{"formula": "AlN (aluminum nitride)", "case": "lithium dopant on an aluminum site, charge -1, spin 1/2, about C3v symmetry, nucleus: Al with 4 N at 1.87 to 1.91 Å, 1.89 Å from the atom with the most spin, mean of 3 alike", "xc": "HSE", "remark": "the isotropic part lacks core polarization", "a_iso(²⁷Al) [MHz]": -26.8, "axial part b of the aluminum-27 hyperfine interaction (A∥ = A_iso + 2b) [MHz]": 1.01}